- ZrSiO4 (I41/amd), interstitial Ar: r2SCAN shortest Ar–O bond length, q = 0 2.32 Å
- β-gallium oxide (C2/m), argon interstitial defect (Arᵢ): DD-RSH-CAM shortest Ar–O bond length, q = 0 2.29 Å
- hexagonal La2O3 (P-3m1), interstitial Ar: r2SCAN (remark: the guest may have taken a host atom's site) shortest Ar–O bond length, q = +2 2.55 Å
- B-tantalum pentoxide, argon interstitial defect (Arᵢ): HSE06 (remark: this charge state isn't settled) shortest Ar–O bond length, q = +4 2.53 Å, shortest Ar–O bond length, q = 0 2.34 Å, shortest Ar–O bond length, q = -1 2.34 Å
- alpha-niobium dioxide, argon interstitial defect (Arᵢ): r2SCAN (remark: this charge state isn't settled) shortest Ar–O bond length, q = +2 2.35 Å, shortest Ar–O bond length, q = -2 2.39 Å